{"compound": "hydroxyl-covered wurtzite-type ZnO(0001) bearing 5.6 bridge-bonded OH groups per square nanometer", "system": "Ga atom (in C4H10Ga; bonded to 2 C, and to 2 O of the surface) of reacted GaEt3 (split into C4H10Ga (on O) and C2H5 (on Zn)), coverage 0.92 per nm²", "method": "PBEsol ΔSCF on r2SCAN+rVV10 geometries", "remark": "its lab check passed, but had no case like this; the slab has an unscreened polarization field; the slab's own field lowers the top's lines by roughly 0.2 eV against the substrate's; its calibration, in a metal, may not carry over; other products may be lower", "BE(Ga 2p3/2) relative to E_vac of the surface prior to adsorption (single-line experimental calibration) [eV]": 1119.75}
{"compound": "clean (10-10)-oriented GaN surface", "system": "surface Ga atom (bonded to 3 N, and to O of the adsorbate; level with the adsorbate-free surface's top heavy atom) beside intact adsorbed CoCp(CO)2, coverage 1.01 per nm²", "method": "r2SCAN ΔSCF on r2SCAN+rVV10 geometries", "remark": "its lab check passed, but had no case like this; its calibration, in a metal, may not carry over", "BE(Ga 2p3/2) relative to E_vac of the surface prior to adsorption (single-line experimental calibration) [eV]": 1122.06}
{"compound": "clean (110)-oriented In₀.₅Ga₀.₅As surface", "system": "surface Ga atom (bonded to 3 As, and to O of the adsorbate; 0.6 Å below the adsorbate-free surface's top heavy atom) beside intact adsorbed MoO2Cl2, coverage 0.69 per nm²", "method": "PBEsol ΔSCF on r2SCAN+rVV10 geometries", "remark": "its lab check passed, but had no case like this; the alloy is an ordered stand-in; its calibration, in a metal, may not carry over", "BE(Ga 2p3/2) relative to E_vac of the surface prior to adsorption (single-line experimental calibration) [eV]": 1121.60}
{"compound": "amorphous InGaZnO₄ with a surface OH density of 6.9 nm⁻²", "system": "surface Ga atom (bonded to 3 O, and to N of the adsorbate; 1.3 Å below the adsorbate-free surface's top heavy atom) beside the adsorbed product of the step O-Sn(NMe2)3* + H2O → O-Sn(NMe2)2(OH)* + HNMe2 (earlier: Sn(NMe2)4 binds at O-H and loses NMe2 as HNMe2), coverage 0.86 per nm²", "method": "HSE06 ΔSCF on r2SCAN+rVV10 geometries", "remark": "its lab check passed, but had no case like this; one small patch, and a learned potential made the glass; the surface is metastable, as it has a lower form; its calibration, in a metal, may not carry over; the product may have lower forms", "BE(Ga 2p3/2) relative to E_vac of the surface prior to adsorption (single-line experimental calibration) [eV]": 1122.15}